Calculated properties

GGA-PBEsol gives triclinic Ag2CdGeS2TeSe (space group P1, triclinic) a B0 of 51 GPa.

BEEF-vdW gives rhombohedral Hf2PSe2 (space group R-3m, rhombohedral) a B0 of 31 GPa.

GGA-PBEsol predicts that In2SnBr2I2 (space group C2/m) has a min. optical phonon freq. at Γ (imag. as negative) of 28.38 cm^-1.

r2SCAN meta-GGA predicts that L12 TiPt3 (+1% uniaxial deformation along [111]) has an a-axis lattice constant of 3.927 angstrom, a volumetric mass density of 17.36 g cm⁻³, an average nearest-neighbor distance ⟨dNN⟩ of 2.765 angstrom, a shortest bond length from Ti to its first coordination sphere of 2.765 angstrom, a longest Ti–X distance (X = first-shell neighbor) of 2.789 angstrom and an average Poisson strain of -0.251 %. Experiment gives unstrained TiPt3 (L1_2, Pm-3m) a = 3.916 Å.